Fe2(SO4)3 (R-3): theory against experiment

Formation energy. Calculations give -1.542 eV/atom with r2SCAN+rVV10, -1.604 eV/atom with r2SCAN+U, -1.388 eV/atom with DFT-PBEsol and -1.505 eV/atom with DFT-r2SCAN. Measurements give -2583 kJ/mol, or -1.5748 eV/atom (formation enthalpy, 298.15 K) and -2580.3 kJ/mol, or -1.5731 eV/atom (formation enthalpy, hexagonal, 298 K).

Lattice constant c. Calculations give 22.38 Å with DFT-PBEsol. Experiment gives 21.99 Å (mikasaite).